DFT results

Formula	Case	Functional	Remark	Result
amorphous Ga2O3	Ga atom (bonded to 4 O; to 5 O without the defect; 2.47 Å from the defect) at an O vacancy (charge +2; the missing O was bonded to 4 Ga; nearest metals Ga at 2.1 Å, Ga at 2.2 Å, Ga at 2.3 Å, Ga at 2.5 Å and Ga at 3.4 Å)	HSE06 on r2SCAN geometries	such values missed their lab check; a learned potential made the glass	⁷¹Ga quadrupole coupling C_Q (eQV_zz/h) -23.3 MHz
amorphous InGaZnO_x (In/Ga/Zn molar ratio 1/4/1)	Ga atom (bonded to 4 O at 1.81 to 1.87 Å), defect-free, melt-quenched sample 4	r2SCAN meta-GGA	such values missed their lab check; a learned potential made the glass; the sign means little, as η is near 1	⁷¹Ga quadrupole coupling C_Q (eQV_zz/h) -13.5 MHz; quadrupole asymmetry parameter η 0.95
amorphous Ga-Zn oxide (Ga:Zn = 5:1)	Ga atom (bonded to 4 O at 1.84 to 1.88 Å) (the higher in coupling of 2 such), defect-free, quenched sample 3	HSE06 on r2SCAN geometries	such values missed their lab check; a learned potential made the glass	⁷¹Ga quadrupole coupling C_Q (eQV_zz/h) 25.4 MHz
amorphous InGaZnO_x (In/Ga/Zn molar ratio 2/3/1)	Ga atom (bonded to 4 O at 1.86 to 1.91 Å), defect-free, melt-quenched sample 8	r2SCAN meta-GGA	such values missed their lab check; a learned potential made the glass	⁷¹Ga quadrupole coupling C_Q (eQV_zz/h) -11.2 MHz; quadrupole asymmetry parameter η 0.81
amorphous InGaZnO_x (In/Ga/Zn molar ratio 2/1/2)	Ga atom (with a share of the trapped electrons; neighbours O at 1.92, 1.94 and 1.97 Å; nearest metal Zn at 2.41 Å; 1.82 Å from the defect) at an O vacancy holding one H (charge -1; as H on metal; the missing O was bonded to 1 In, 1 Ga and 1 Zn; nearest metals Ga at 1.8 Å, Zn at 1.9 Å, Zn at 2.5 Å, In at 2.7 Å and Ga at 3.6 Å)	HSE06 on r2SCAN geometries	such values missed their lab check; a learned potential made the glass; it may ionize in a larger cell; metals trap two of the electrons, and in HSE06 such forms are almost never as stable as charge +1	⁷¹Ga quadrupole coupling C_Q (eQV_zz/h) -28.7 MHz; quadrupole asymmetry parameter η 0.41
a-InGaZnO4 (cooling rate 3 K/ps)	Ga atom (bonded to 4 O; 3.35 Å from the defect) at an O vacancy with one H 2.1 Å away (charge -1; as H on metal; the missing O was bonded to 2 In, 1 Ga and 1 Zn; the metals nearest to the vacant site are In at 1.3 Å, In at 2.1 Å, Ga at 2.3 Å, Zn at 2.7 Å and Ga at 3.4 Å)	LAK on r2SCAN geometries	such values missed their lab check; a learned potential made the glass; metals trap two of the electrons, and in HSE06 such forms are almost never as stable as charge +1	⁷¹Ga quadrupole coupling C_Q (eQV_zz/h) -21.0 MHz
amorphous In-Ga oxide (In:Ga = 1:2)	Ga atom (bonded to 4 O; 2.77 Å from the defect) at interstitial H (charge +1; as a hydroxyl; nearest metals Ga at 2.5 Å, Ga at 2.6 Å, Ga at 2.8 Å, Ga at 2.9 Å and In at 3.1 Å)	HSE06 on r2SCAN geometries	such values missed their lab check; a learned potential made the glass; includes a lasting rearrangement of the glass; the sign means little, as η is near 1	⁷¹Ga quadrupole coupling C_Q (eQV_zz/h) 18.4 MHz
amorphous InGaZnO_x (In/Ga/Zn molar ratio 3/1/1)	Ga atom (bonded to 4 O; 3.48 Å from the defect) at interstitial H (charge +1; as a hydroxyl; nearest metals Zn at 2.4 Å, In at 2.6 Å, In at 2.7 Å, In at 2.8 Å and In at 3.4 Å)	HSE06 on r2SCAN geometries	such values missed their lab check; a learned potential made the glass; the sign means little, as η is near 1	⁷¹Ga quadrupole coupling C_Q (eQV_zz/h) -20.0 MHz